DFT results

interstitial hydrogen near the SiO2-on-Si0.5Ge0.5(001) interface, Si0.5Ge0.5 strained to Si, 8.4 Å from interface 1 toward the Si0.5Ge0.5 bulk, bonded to 1 Ge and 1 Si when q = +1, to 1 Si when q = -1
functional: TASK
remark: one site in one model; the same calculation in HSE06 missed its lab check
Et − Ev (+1/-1), Si0.5Ge0.5: 0.12 eV

V_Ge near the fully strained Si0.5Ge0.5/Si(001) heterointerface, 4.9 Å deep in Si0.5Ge0.5 from interface 1, site coordinated by 2 Ge and 2 Si
functional: HSE06
remark: one site in one model; this method missed its lab check
Et − Ev (0/-1), Si0.5Ge0.5: 0.38 eV
EC − Et (0/-1, Si0.5Ge0.5): 0.35 eV
Et − Ev (0/-1), Si: 0.89 eV
trap depth below the Si conduction band, 0/-1 transition: 0.23 eV
Et − Ev (-1/-2), Si0.5Ge0.5: 0.53 eV
EC − Et (-1/-2, Si0.5Ge0.5): 0.21 eV

near-interface Si dangling bond with two Si and one Ge back-bonds in the HfO2/SiO2/Si-strained Si0.5Ge0.5(001) stack, Si0.5Ge0.5 side of interface 4, the lower (001) face of Si0.5Ge0.5 against SiO2, 0.6 Å in
functional: HSE06
remark: one site in one model; this method failed its lab check on Si and SiC
Et − Ev (0/-1), Si0.5Ge0.5: 0.29 eV
EC − Et (0/-1, Si0.5Ge0.5): 0.44 eV
(0/-1) charge transition level above the VBM of amorphous HfO2: 4.03 eV
(0/-1) charge transition level below the CBM of amorphous HfO2: 1.53 eV
(0/-1) charge transition level above the VBM of amorphous SiO2: 4.58 eV
(0/-1) charge transition level below the CBM of amorphous SiO2: 2.89 eV